DFT results

HSE06-D3(BJ)//r²SCAN+rVV10 predicts that the reaction Ga(C2H5)3(g) + NH2* → NH(Ga(C2H5)2)* + C2H6(g) (exchange with a surface group; the two bonds swap partners) at a surface In atom on InN(0001) with H background coverage around the reaction site (H adatoms at 0.75 per surface atom, one of them on an adjacent In, 1.30 nm² cell) (remark: not checked against measurements; the surface rearranged as it relaxed) has an E(separated products) − E(separated reactants) of -1.15 eV, an energy of the adsorbed products relative to the separated reactants, before desorption of -1.68 eV and a product desorption energy of 0.53 eV. r²SCAN ΔSCF on r²SCAN+rVV10 geometries predicts that a surface Hf atom (bonded to 5 O and F, and to F of the adsorbate; 3.2 Å below the adsorbate-free surface's top heavy atom) beside reacted HF (split into F (on Hf) and H (on O)) on am-HfO₂ with a surface F concentration of 6.7 at./nm² (surface concentration Γ = 0.84 nm⁻²) (remark: its lab check passed, but had no case like this; one small patch, and a learned potential made the glass; the surface is metastable, as it has a lower form; its calibration, in a metal, may not carry over; other products may be lower; less sure for a transition metal in a compound) has an E_B(Hf 4f7/2) (adsorbate-free surface E_vac = 0, calibrated to one experimental line) of 22.39 eV.